{"compound": "Sr3As4", "space_group": "Fdd2", "method": "r²SCAN", "magnetic moment per atom [μB per atom]": 0.00}
{"compound": "Cu3SiO4", "space_group": "P4/n, no. 85", "method": "r2SCANh", "calculated smallest direct gap [eV]": 1.39, "theoretical density [g cm⁻³]": 4.96, "energy relative to competing phases [meV atom⁻¹]": 135}